Calculations on interstitial H near the interface of Al2O3 on In-terminated InP(001) (1.7 Å into the InP from interface 2, the lower cation-terminated (001) face of InP against Al2O3, bonded to 1 P at charge +1, bonded to 1 P at charge -1) with TASK (remark: one site in one model; its depth differs with its charge; the same calculation in HSE06 missed its lab check) yield a transition level above valence band of InP (+1/-1) of 1.31 eV. Calculations on interstitial H near the interface of HfO2 on In-terminated InP(001) (4.5 Å into the InP from interface 2, the lower cation-terminated (001) face of InP against HfO2, bonded to 1 H at charge +1, bonded to 1 In at charge -1) with HISS (remark: one site in one model; a metastable level in HSE06; its depth differs with its charge; the same calculation in HSE06 missed its lab check) yield a transition level above valence band of InP (0/-1) of 1.25 eV.